DFT results

| Crystal | Space group | System | observed | Theory | Result |
|---|---|---|---|---|---|
| In3Ga3B2As8 | Pm | Al substituting for In (site 2 of 3), 1 in 6 | - | B3LYP | calculated largest eigenvalue gap in the neighborhood of the Fermi level 0.797 eV; calculated HOMO-LUMO gap 0.797 eV |
| Nb2Ni | P4/nmm | - | - | HISS | calculated VBM–CBM gap 0.00 eV |
| Y3PTe2 | P-3m1 | - | - | DFT-HSE06 | N(E) within ~0.2 eV of EF 0.363 states/eV per atom |
| Be2H3BO5 | P1 | - | Be2H3BO5 (berborite, 1T, P3): density = 2.05 g/cm³ (calculated from X-ray cell) | r2SCAN+D3(BJ) | lattice constant a 4.412 angstrom; length of lattice vector b 4.426 angstrom; cell parameter along the c axis 5.246 angstrom; D_calc 2.092 g cm⁻³; average nearest-neighbour interatomic distance 1.243 angstrom; mean interlayer d-spacing 5.242 angstrom |